Simulation summary

In2CuCo in No. 191, Cd_In (next to 6 Cu), 1 in 18 / GGA-PBEsol / substitution energy: 0.19 eV